DFT results

rhombohedral GeLi8O6 (No. 148), +1.6% equibiaxial strain in (0001), other strain components zero / DFT (PBEsol) (remark: doubtful) / hole effective mass (harmonic mean over directions): 1.380 m₀
Al4AsP3 (P-43m) / DFT (PBEsol) / hole effective mass (harmonic mean over directions): 0.311 m₀ / arithmetic mean of the Voigt and Reuss shear moduli: 44.09 GPa / Hill-averaged Young's modulus: 112.4 GPa / second-order elastic constant C11: 122.7 GPa / second-order elastic constant C12: 63.25 GPa
monoclinic AlGaInLuO6 (No. 8), uniaxial strain ∥ [010]: +2.4% / DFT (PBEsol) (remark: doubtful) / hole effective mass (harmonic mean over directions): 2.198 m₀
trigonal Mg2O3Zn (No. 164), uniaxial strain ∥ [0001]: +3%, transverse dimensions constant / DFT (LDA) / hole effective mass (harmonic mean over directions): 1.056 m₀